DFT results

Sr_Ca (4-fold site) in orthorhombic Ca₂Sn (1 in 16) was studied in SCAN (remark: doubtful: it includes the strain energy of another functional's geometry), where its substitution energy equals 0.21 eV.
Within GGA-PBE, Pb substituting for Tl in Tl (P63/mmc) (under -1% of biaxial strain in the (0001) plane, 1 in 36) is found to have a substitution energy of -0.01 eV.
Cr substituting for Mo in MoWS4 (P-6m2) (1 in 4) was studied in PET-OMat-S+D3(BJ) (machine-learned potential), where its substitution energy equals 0.70 eV.
Within DFT-LDA, C_N (next to 3 Si) in Ge₃Si₃N₈ (P-6) (1 in 16) (remark: doubtful: it includes the strain energy of another functional's geometry) is found to have a substitution energy of 4.30 eV.
Sb_Sn in ilmenite ZnSnO₃ (1 in 8) was studied in PBE+D3(BJ) (remark: doubtful: it includes the strain energy of another functional's geometry), where its substitution energy equals 1.71 eV.
Sr substituting for K in RbKCl2 (P4/mmm) (1 in 8) was studied in AM05, where its substitution energy equals 1.17 eV.
O_N in Al₃NP₂ (C222) (1 in 4) was studied in MACE-MPA-0 (machine-learned potential), where its substitution energy equals -1.54 eV.
Cd substituting for Mg in Ba2MgInGe2 (Pmm2) (1 in 4) was studied in MACE-MPA-0 (machine-learned potential), where its substitution energy equals -0.05 eV.
Within GGA-PBEsol, Cd substituting for Al (next to 9 Al and 5 Ru) in Ru2Al3 (I4/mmm) (1 in 27) is found to have a substitution energy of 2.33 eV.
Within WC, Ge_Si in CaSnSiO₅ (C2/c) (1 in 4) (remark: doubtful: it includes the strain energy of another functional's geometry) is found to have a substitution energy of 3.60 eV.
Within DFT-LDA, Sn substituting for Ga (next to 1 Ga and 3 Se) in Ga2TeSe (R3m) (1 in 14) (remark: doubtful: it includes the strain energy of another functional's geometry) is found to have a substitution energy of 1.08 eV.
Within GGA-PBE, P substituting for As in LiAsSe2 (C2/m) (1 in 8) (remark: doubtful: it includes the strain energy of another functional's geometry) is found to have a substitution energy of 0.21 eV.
In substituting for Sb in rock-salt SnSb (Fm-3m) (1 in 16) was studied in r²SCAN (remark: doubtful: it includes the strain energy of another functional's geometry), where its substitution energy equals 0.21 eV.
Li_Ni (site 2 of 3) in Ni₃CuAl₄ (P4/mmm) (1 in 12) was studied in GGA-PBEsol, where its substitution energy equals 1.09 eV.
Au_Co in CoSi₂ (R-3m) (under -1% of biaxial strain in the (111) plane, 1 in 8) was studied in DFT-LDA (remark: doubtful: it includes the strain energy of another functional's geometry), where its substitution energy equals 2.25 eV.
Within PET-OMat-S (machine-learned potential), Sr_Ba in Ba₂ZrRuO₆ (P4/mmm) (1 in 8) is found to have a substitution energy of -0.01 eV.
Lu_Hf in 1T-HfSe₂ (P-3m1) (1 in 9) was studied in PET-OMat-S+D3(BJ) (machine-learned potential), where its substitution energy equals -0.31 eV.
Al_Hg (next to 1 Se and 3 Te) in Hg₂SeTe (R3m) (1 in 14) was studied in r²SCAN, where its substitution energy equals -0.94 eV.
Within MACE-MPA-0 (machine-learned potential), Sc_Ce in CeLaTa₂S₂ (P4mm) (1 in 4) is found to have a substitution energy of 0.29 eV.
S_N (site 4 of 4) in AlGa₃N₄ (P3m1) (1 in 16) was studied in GGA-PBEsol, where its substitution energy equals 2.60 eV.
Bi substituting for Ge in SnGeO4 (Pmn21) (1 in 4) was studied in GGA-PBEsol (remark: doubtful: it includes the strain energy of another functional's geometry), where its substitution energy equals 2.76 eV.
Within GGA-PBEsol, Bi_Zr in Ba₂TiZrO₆ (Fm-3m) (1 in 4) (remark: doubtful) is found to have a substitution energy of 8.12 eV.
Within GGA-PBE, P substituting for O (site 3 of 8) in LaScTa2O8 (P1) (1 in 16) (remark: doubtful: it includes the strain energy of another functional's geometry) is found to have a substitution energy of 6.41 eV.
Within r²SCAN+D3(BJ), I substituting for Se (site 1 of 3) in In3GaSe3S (P3m1) (1 in 12) (remark: doubtful: it includes the strain energy of another functional's geometry) is found to have a substitution energy of 1.32 eV.